DFT results

Compound  Space group  Case  Theory  Remark  Result
AuCs3Si4  Pmmn  (100)-oriented surface  r2SCAN  -  surface energy γ 0.3 J m-2
BeHgTe2  I-42d  -  HSE06+D3  -  heat of formation -0.3 eV atom⁻¹
CuY3Si2  Pnma  -  r2SCAN  -  computed E_gap 0.0 eV
Ti4BN2  Cmcm  temperature: 1600  PET-MAD  -  maximum minus minimum axial CTE (300–1600 K, uMLIP MD) 2.7 ppm/°C
Pb3Th5  P63/mcm  (11-22)-oriented surface  r2SCAN  -  WF 3.4 eV
BeHg4Se5  I-4  interstitial cadmium atom  a hydrogen-like model (on r²SCAN+rVV10's band mass)  a hydrogen-like estimate  donor ionization energy ΔE_D from the conduction band edge 0.00 eV; deepest defect level measured from the nearest band edge 0.01 eV
zinc gallium oxide spinel  -  -  the study of doping limits (r²SCAN, against HSE06's band edges)  -  n-type pinning energy below the CBM -0.43 eV; VBM-referenced Fermi energy at the hole-doping limit 2.04 eV
ilmenite SnTiO3  -  -  r²SCAN+U+rVV10  -  mean atomic volume 15 A^3/atom
InRhSc2  Fm-3m  (100)-oriented surface  r2SCAN  -  surface energy γ 1.0 J m-2
Gd2GeB2O8  Pbcn  -  HSE06  -  computed direct gap E_g^dir 6.67 eV; computed band gap with SOC 6.54 eV
Hf3O  R-3c  (11-23)-oriented surface  RPBE  -  RPBE adsorption energy of N -2.98 eV
chalcopyrite-type LiPN2  -  -  r²SCAN+rVV10  -  shear elastic modulus 107 GPa; elastic modulus (E) 258 GPa
CrAg2O2  P-3m1  (01-11)-oriented surface  r2SCAN  on (01−11), C next to Cr, H to Cr and O  r²SCAN barrier height ΔE‡ for dissociating adsorbed CH4 1.17 eV; r2SCAN activation energy for CH4 dissociation from the gas phase 1.031 eV; transition-state energy E_TS for dissociative adsorption of CH4 (r²SCAN) 1.03 eV
TaTi3N  Pm-3m  (100)-oriented surface  r2SCAN  on the TiTa side of (100), with the saddle 0.78 eV below the gas  r2SCAN activation energy for H2O dissociation from the gas phase 0.00 eV
Ga3Ca2  Fdd2  interstitial phosphorus atom  r2SCAN  -  ΔV on adding one P atom 27.3 Å³; change in total magnetic moment of the cell on adding one P atom 0.00 μ_B
Cu2LiF5  Cmcm  -  r2SCAN  -  shear elastic modulus 22 GPa; elastic modulus (E) 58 GPa
Fe2Sr3O5  Immm  -  r²SCAN+rVV10  -  mean atomic volume 14 A^3/atom
AlPrLa  P63/mmc  -  r²SCAN, from the Fermi surface  -  ⟨ω_p⟩ 3.32 eV
RuIr7  Fm-3m  -  r2SCAN  -  mean atomic volume 14 A^3/atom
Al3IrZr2  P63/mmc  -  r2SCAN  -  density 7.40 g/cc; energy relative to competing phases 11 meV per atom; cohesive energy 5.72 eV atom⁻¹; Fermi-level density of states 0.53 per eV per atom
Rb2SiAs2  Ibam  -  HSE06  -  computed direct gap E_g^dir 2.05 eV; computed band gap with SOC 1.70 eV
Ni2HfSi  P63/mmc  -  r2SCAN  -  elongation ratio of the Wulff shape 1; ECS flatness 1.07; dominant facet family's share of the equilibrium crystal shape (ECS) area 30.3 %; weighted surface energy of the Wulff shape 2.39 J m-2; formation energy of a 5-nanometer particle -0.512 eV atom⁻¹; equilibrium crystal shape (ECS) sphericity Ψ 0.96
Hf5CN4  R-3m  interstitial bromine atom  r2SCAN  -  change in total magnetic moment of the cell on adding one Br atom 0.00 μ_B
barium hexafluoronickelate(IV)  R-3m  -  r²SCAN+U  -  magnetic moment per atom 0.0 μB per atom